First-principles data

- ZrSc2Pt3In3 (Amm2, No. 38): r²SCAN mean atomic volume 19.4 Å3/atom
- ordered Sn2CTe0.5Se0.5 (P-6m2, No. 187): PBEsol mean atomic volume 19.8 Å3/atom